DFT results

With RPBE//rev-vdW-DF2, we obtain for the reaction Mo(N(CH3)2)2* → Mo(CH3NCH2)(N(CH3)2)* + H* on Mo(321) (remark: this method puts whole depositions too far uphill) a ΔE_rxn (species adsorbed separately) of -0.90 eV.
With rev-vdW-DF2//r2SCAN+rVV10, we obtain for the ligand transfer O* + SO2Cl2 → O-SO2Cl* + Cl*, which hands Cl to a top Hf atom (originally bonded to 6 O) on pristine monoclinic HfO2(-111) (1.31 nm² surface cell) (remark: not checked against measurements; the ligand ends on another atom) an energy change from the separated reactants to the product of -2.02 eV and a product energy relative to the isolated reactants, at the most favourable site found of -2.82 eV.
Calculations on the reaction SiCl* → Cl* + Si* on Ni(111) with optB88-vdW//rev-vdW-DF2 (remark: not checked against measurements) yield a ΔE_rxn (species adsorbed separately) of 0.03 eV.
Calculations on the reaction Al(N(CH3)2)2(Cp)* → Al(N(CH3)2)2* + (Cp)* on Al-terminated Al3Ta(110) with r2SCAN+rVV10//rev-vdW-DF2 (remark: this method puts whole depositions too far uphill) yield a ΔE_rxn (species adsorbed separately) of 0.18 eV.
With RPBE//rev-vdW-DF2, we obtain for the reaction Me-amd* + O* → CH3NC(CH3)NCH2* + OH* on Ru(10-15) (Me-amd: N,N'-dimethylacetamidinate) (remark: not checked against measurements) a ΔE_rxn (species adsorbed separately) of 0.25 eV.
Calculations on the reaction Ti(CH3NCH2)(N(CH3)2)* → Ti(N(CH3)2)* + CH3NCH2* on Si-terminated C49-TiSi2(021) (axes a < c < b) with rev-vdW-DF2 (remark: this method puts whole depositions too far uphill) yield a ΔE_rxn (species adsorbed separately) of 0.08 eV.
Calculations on the reaction SiCl2I* → SiCl2* + I* on Si-terminated MnP-type RhSi(011) (axes b < a < c) with r2SCAN+rVV10//rev-vdW-DF2 (remark: not checked against measurements) yield a ΔE_rxn (species adsorbed separately) of -0.57 eV.
Calculations on the reaction CH3C* → CH3* + C* on Ir(111) with r2SCAN+rVV10//rev-vdW-DF2 (remark: not checked against measurements) yield a ΔE_rxn (species adsorbed separately) of 0.88 eV.